{"compound": "MoOF2/Mo(110) adsorption system", "method": "detailed balance with unit sticking on rev-vdW-DF2", "remark": "this method missed its lab check on binding energies; some starts fell apart, so it may be short-lived", "log10 of the rate constant for desorption in s⁻¹ at 200 °C": -28.3, "log10 of the rate constant for desorption in s⁻¹ at 300 °C": -20.2, "log10 of the rate constant for desorption in s⁻¹ at 400 °C": -14.5}
{"compound": "CO adsorbed on Ru(10-15)", "method": "detailed balance with unit sticking on RPBE//rev-vdW-DF2", "remark": "the same calculation in rev-vdW-DF2 missed its lab check on binding energies", "log10 of the rate constant for desorption in s⁻¹ at 200 °C": 2.0, "log10 of the rate constant for desorption in s⁻¹ at 300 °C": 4.5, "log10 of the rate constant for desorption in s⁻¹ at 400 °C": 6.3}